Simulation summary

crystal & system & functional & remark & base-10 logarithm of the per-site reverse rate constant in s⁻¹ at 300 °C and unit coverages \\
\hline
elementary step H$_{2}$O$_{2}$* → OOH* + H* on CO-covered Rh(111) with 9.9 preadsorbed CO per nm² & periodic surface cell of 1.01 square nanometres & harmonic transition-state theory on r2SCAN+rVV10//rev-vdW-DF2 & the same calculation in rev-vdW-DF2 missed its lab check on clean surfaces' barriers; an adsorbed state may be short-lived; the slab's lower magnetic state isn't used & 6.9 \\
dissociation of adsorbed CO into C* and O* on Co/Si-terminated CoSi(100) precovered with 3.4 CO nm⁻² & periodic surface cell of 1.17 square nanometres & harmonic transition-state theory on RPBE//rev-vdW-DF2 & the surface itself rearranges & 3.7 \\